When unstrained LuPO4 (I41/amd) is measured, the band gap is 8.27 eV (approximate value). When zircon-type LuPO₄ ([001] axis strained uniaxially by +1.5%) is calculated with r²SCAN+D4, the calculated minimum direct band gap is 6.842 eV.
We ran mBEEF on SnTi₂PbO₆ in Amm2, no. 38 ((001) in-plane biaxial strain of +1.2%) and found that its calculated minimum direct band gap is 1.842 eV.